[HSE06-D3(BJ)//r2SCAN+rVV10 with a ωB97M-V cluster correction] iodine-passivated Ge(100)-2×1 surface with one iodine atom on each dimer atom, etch step (*Ge)2(*GeI)GeI + HI(g) → (*Ge)2GeI2 + *GeHI (HI breaking the Ge-Ge dimer bond), simulation cell of 1.28 nm² (remark: not checked against measurements): binding energy of the reactant to the surface (negative if bound) = -0.24 eV, ΔE_rxn from isolated reactants to product = 0.88 eV
[r2SCAN+rVV10] isolated Al adatom on Cu(111) under 3% biaxial tensile strain: dTS(ad–Cu), shortest, lowest-barrier hop = 2.33 Å, elevation above the unadsorbed surface's outermost atom at the activated state of the easiest hop = 1.78 Å, net atomic charge from Bader analysis at the saddle of the easiest hop = 0.85 e, magnitude of the adatom's Hirshfeld magnetic moment (spin only) at the easiest hop's transition state = 0.00 μ_B
[harmonic transition-state theory on RPBE//rev-vdW-DF2] reaction MoCp(CO)2(NO)* + H* → Mo(CO)2(NO)* + CpH* on Mo(111) (remark: the saddle is only one stage's, and another may be higher; DFT didn't follow the whole path): log10 of the site-normalized backward rate constant in s⁻¹ at unit coverages, 300 °C = 2.1
[HSE06] silicon-I, substitutional Te atom next to a substitutional Te atom (Te_Si–Te_Si), charge +1, spin 1/2, about C3v symmetry, nucleus: Si with 4 Si at 2.36 Å, 4.48 Å from the atom with the most spin, mean of 3 alike (remark: probably depends on the cell's size): site spin magnetisation (Voronoi-cell integration) = 0.002 electrons, integrated s spin density inside the atomic PAW sphere = 0.002 electrons
[HSE06] 3C-silicon carbide (F-43m), Ir dopant on a Si site (Ir_Si), 3C polytype, charge 0, spin 1/2, about Cs symmetry, nucleus: C with 4 Si at 1.88 to 1.89 Å, 4.77 Å from the atom with the most spin, mean of 2 alike, the 3rd highest in isotropic coupling's size of 4 such (remark: probably depends on the cell's size): isotropic HFCC for ¹³C = 12.2 MHz, axial component b of the carbon-13 hyperfine tensor (A∥ = a + 2b) = 0.69 MHz, site spin magnetisation (Voronoi-cell integration) = 0.008 electrons, integrated s spin density inside the atomic PAW sphere = 0.002 electrons, p-projected spin magnetization within the atom's PAW sphere = 0.003 electrons
[HSE06 (relaxed in HSE06)] interstitial F in amorphous In-Zn-O with an In/Zn atomic ratio of 1/3, site where it relaxes to a fluoride ion in charge state -1, F coordinated to two Zn atoms at 2.03 and 2.05 Å, EF at the CBM, relative to ½F2 (remark: a learned potential made the glass; not checked against measurements; one site in one model): charged-state formation energy (q = -1) = -2.86 eV
[PBEsol] wurtzite AlN doped with O (6.25% of anion sites), charge-compensated by cation vacancies (2.08% of cation sites), (0001) film at +2% biaxial strain, Al47N45O3 cell, uniform polarization reversal through the layered hexagonal structure (remark: the same calculation in r2SCAN+rVV10 missed its lab check; real films switch at far lower fields): homogeneous-switching coercive field from the path's steepest slope, forward = 25.4 MV/cm, Ec (intrinsic, max. path slope, backward) = 25.4 MV/cm
[rev-vdW-DF2] pristine (111) facet of Rh, ordered monolayer of the alkyne C12H5F17 (R-C≡CH → RCC* + ½ H2, R = 1H,1H,2H,2H-perfluorodecyl), 1-molecule cell, 2.3 molecules/nm² (remark: not checked against measurements): average reaction energy per adsorbate (uncoated surface and gas as reference, negative = favourable) = -2.67 eV, ΔE_rxn per unit area (vs uncoated surface + gas, negative if exothermic) = -6.1 eV/nm², WF of the uncoated surface = 5.46 eV
[rev-vdW-DF2 on r2SCAN+rVV10 geometries] one Se atom on free-standing monolayer h-BN with a four-atom hole (one N and its three neighbours) whose 6 rim atoms each carry one H (remark: r2SCAN+rVV10 missed the one such barrier measured; partly strain, at r2SCAN+rVV10's lattice constant): E(TS) − E(sheet) − E(free atom) for passage through the sheet = 0.58 eV, ETS for crossing the sheet vs an adatom on the pristine sheet = 1.25 eV
[PBEsol with a finer k-mesh on r2SCAN+rVV10 geometries] a shorted capacitor of wurtzite Zn0.67Mg0.33O (0001) between Re(0001) electrodes, 8 cation planes thick, ordered alloy with zigzag chains of the rarer cation, hcp Re strained to fit the film, single domain (remark: the same calculation in HSE06 missed its lab check; an interface reacted; a band edge is near the Fermi level in r2SCAN+rVV10, so carriers may spill into the film): electron Schottky barrier height with polarization pointing away from the interface = -0.59 eV, electron barrier Φe at the interface with positive bound polarization charge = 0.19 eV, Schottky barrier for holes ΦBp (P away from the contact) = 2.20 eV, p-type Schottky barrier with polarisation pointing towards the interface = 1.42 eV
[LAK on r2SCAN geometries] amorphous In-Zn oxide (In:Zn = 2:1), In atom (bonded to 4 O and 1 H; to 5 O without the defect; 1.85 Å from the defect) at interstitial H (charge -1; as H on metal; nearest metals Zn at 1.7 Å, In at 1.9 Å, Zn at 2.8 Å, Zn at 3.0 Å and Zn at 3.4 Å) (remark: such values missed their lab check, which had only other elements; a learned potential made the glass; usually not the lowest form at this charge; includes a lasting rearrangement of the glass): C_Q(¹¹⁵In) = 197 MHz
[r²SCAN] TiN (Fm-3m), cleavage through a sheet of interstitial C in the (100) plane, 2.79 C per nm² or 1 per 4 primitive cells of the plane, neutral cell, cut between atomic planes 2.12 Å apart, with Ti and N outermost on both sides, with C on the relaxed surface after cleaving: WF (of the face with C) = 4.10 eV
[TASK] a Ga vacancy near the interface of pseudomorphic Al0.25Ga0.75N on GaN(0001), 4.2 Å into the GaN from interface 2, the N face, (000-1), of GaN against Al0.25Ga0.75N, at a site bonded to 4 N (remark: one site in one model; a broken-symmetry spin state; the same calculation in HSE06 missed its lab check): U_eff (q = 0) = 0.81 eV
[ωB97M-V/SMD//B3LYP-D4] aqueous cleavage of the Si-O bond of Si(OH)3-OSO2OH (a cluster model of SiO2 in sulfuric acid) by HO2⁻ (keeping its O-O bond), extra explicit waters: 3, etchant: 1 M, mechanism: associative (remark: this method missed its lab check): electronic energy of the reactant complex relative to the isolated reactants = -200.5 kJ mol⁻¹, electronic energy of the Si–O bond-forming first transition state with respect to the separated reactants = -165.2 kJ mol⁻¹, electronic energy of adduct IM1 with respect to the separated reactants = -171.7 kJ mol⁻¹, relative electronic energy of TS2 (2 H transfers, separated reactants as zero) = -162.2 kJ mol⁻¹, Eel(INT2, adduct) − Eel(separated reactants) = -171.9 kJ mol⁻¹, electronic energy of the third saddle point (Si-O breaking) relative to the separated-reactant limit = -157.1 kJ mol⁻¹
[r²SCAN] amorphous Ga-Zn oxide (Ga:Zn = 1:2), Zn atom (bonded to 4 O; 2.08 Å from the defect) at an O vacancy with one H 3.8 Å away (charge -1; as H on metal; the missing O was bonded to 2 Ga and 1 Zn; the metals nearest to the vacant site are Zn at 1.7 Å, Ga at 1.8 Å, Zn at 2.1 Å, Zn at 2.4 Å and Zn at 2.8 Å) (remark: such values missed their lab check; a learned potential made the glass; metals trap two of the electrons, and in HSE06 such forms are almost never as stable as charge +1): ⁶⁷Zn quadrupole coupling C_Q (eQV_zz/h) = 11.4 MHz, EFG asymmetry parameter η = 0.31
[HSE06 ΔSCF on r2SCAN+rVV10 geometries] hydroxyl-terminated beta-Ga2O3 (010) surface carrying 5.8 OH/nm² at terminal sites and 5.8 OH/nm² at bridging sites, surface O atom (bonded to 2 Ga, and to Ti of the adsorbate; 1.8 Å below the adsorbate-free surface's top heavy atom) beside the adsorbed product of the step O-H* + Ti(OiPr)4 → O-Ti(OiPr)3* + iPrOH, 0.73 nm⁻² coverage (remark: its lab check passed, but had no case like this; the product may have lower forms): EB(O 1s) (adsorbate-free surface E_vac = 0, calibrated to one experimental line) = 535.69 eV, O 1s chemical shift referenced to the substrate's own O 1s line = -0.07 eV